Calculated properties

r2SCAN meta-GGA predicts that V6CoNi [Pm-3] has a net spin moment of 0.00 μB per atom.
r2SCAN+rVV10 gives Sc2SnO4 [Immm] a net spin moment of 0.00 μB per atom.
r2SCAN+rVV10 gives NiRh2Sb3 [Pnma] a net spin moment of 0.00 μB per atom.
HSE06 hybrid DFT gives KCuNiF6 [F-43m] a net spin moment of 0.00 μB per atom.
r2SCAN meta-GGA gives ZnTa2N4 [Fd-3m] a net spin moment of 0.00 μB per atom.
r2SCAN meta-GGA gives KSr7Ti5V3N16 [P4mm] a net spin moment of 0.01 μB per atom.
r2SCAN meta-GGA predicts that Ni3Mo8N12 [C2/m] has a net spin moment of 0.00 μB per atom.
DFT (PBEsol) predicts that AcCoNi2 [R-3m] has a net spin moment of 0.42 μB per atom.